Computed values

| Crystal | Symmetry | System | Method | Remark | Result |
|---|---|---|---|---|---|
| TiSi2 | Fddd | Re on Si's site | r²SCAN | - | net Bader charge of rhenium -0.88 e; local magnetic moment on Re 0 Bohr magnetons; trace of the relaxation volume tensor 4.0 Å3; closest Re-Ti contact 2.56 angstrom; closest Re-Si contact 2.57 angstrom |
| TaSi2 | P6222 | Re migration by the interstitial mechanism | r²SCAN | - | QTAIM charge of Re in the ground-state configuration -2.53 e; Re magnetic moment in the lowest-energy configuration 0 Bohr magnetons; ground-state relaxation volume 25.0 Å3; d_min(Re-Si) in the lowest-energy configuration 2.24 angstrom; d_min(Re-Ta) in the lowest-energy configuration 2.72 angstrom |
| additional rhenium atom in the amorphous W64B20N16 matrix | - | starting positions at the largest voids, after relaxation, mean over sites | r²SCAN | a learned potential made the glass | Re Bader charge in the transition state for the lowest-barrier migration hop 0.01 e; Bader atomic volume of Re at the saddle point of the lowest-barrier jump 16.3 Å3; Re magmom at the transition state of the easiest hop 0 Bohr magnetons; minimum Re–neighbour separation at the saddle point of the most facile hop 2.09 angstrom |
| an extra Re atom in amorphous Ta4N | - | relaxed from the largest voids, mean over sites | r²SCAN | a learned potential made the glass | Bader charge of Re at rest -1.51 e; volume enclosed by the zero-flux surfaces around Re at its equilibrium site 21.7 Å3; local moment on the Re atom at its resting site 0 Bohr magnetons; nearest-neighbour distance from Re at its equilibrium position 2.46 angstrom |
| IrSi (iridium silicide) | Pnma, no. 62 | vacancy-assisted rhenium migration, at an Ir lattice site with a paired Ir vacancy, cell axes ordered b < a < c | r²SCAN | - | QTAIM charge of Re in the ground-state configuration -0.36 e; Re magnetic moment in the lowest-energy configuration 0 Bohr magnetons; ground-state relaxation volume -4.0 Å3; d_min(Re-Si) in the lowest-energy configuration 2.42 angstrom; d_min(Re-Ir) in the lowest-energy configuration 2.83 angstrom |
| HfC (hafnium carbide) | Fm-3m, no. 225 | Re(i) diffusion | r²SCAN | - | QTAIM charge of Re in the ground-state configuration 0.49 e; Re magnetic moment in the lowest-energy configuration 0 Bohr magnetons; ground-state relaxation volume 27.5 Å3; d_min(Re-C) in the lowest-energy configuration 1.95 angstrom; d_min(Re-Hf) in the lowest-energy configuration 2.25 angstrom |